DFT results

## AgIn3P2Se2 in P-4m2
r2SCAN results
atomic volume: 26.9 A^3/atom

## Se3Ti2 in R-3c, rhombohedral
r2SCAN results
atomic volume: 20.7 A^3/atom

## CsTeTl in P3m1, trigonal
r2SCAN results
atomic volume: 46.2 A^3/atom

## Cs2PdH4 in P42/mnm
MACE-MPA-0 (machine-learned potential) results
atomic volume: 24.7 A^3/atom

## O6Ta3W in R3, rhombohedral
LDA results
atomic volume: 10.8 A^3/atom

## Al2NiY in P4/mmm, tetragonal
PET-OMAD-S (machine-learned potential) results
atomic volume: 17.2 A^3/atom

## Al3Ge3Ni4Pt2 in I4/mmm, tetragonal
r2SCAN+rVV10 results
atomic volume: 12.9 A^3/atom

## zinc-blende SiGe in F-43m, +1.2% biaxial strain in the (111) plane
HSE06 results
atomic volume: 21.8 A^3/atom

## Cd4SSe2Te in R3m, rhombohedral, (10-10)-plane biaxial strain: +2%
HISS results
atomic volume: 29.6 A^3/atom

## Cu8Ir in I4/mmm, tetragonal
PET-OMat-S (machine-learned potential) results
atomic volume: 12.2 A^3/atom

## Zn2SSe in R3m
Stillinger-Weber (force field) results
atomic volume: 21.4 A^3/atom

## Ba2O6ScTa in P4/mmm, tetragonal
HSE06 results
atomic volume: 13.9 A^3/atom

## Ge2Si4V2W in C222, orthorhombic
r2SCAN results
atomic volume: 13.4 A^3/atom

## ZnNb2B6 in P6/mmm
r2SCAN+rVV10 results
atomic volume: 9.2 A^3/atom

## In2NAs in P-4m2, -1.6% biaxial strain in the (001) plane
PBEsol results
atomic volume: 20.9 A^3/atom

## Sn6GeSi3 in R3m
PBEsol results
atomic volume: 28.7 A^3/atom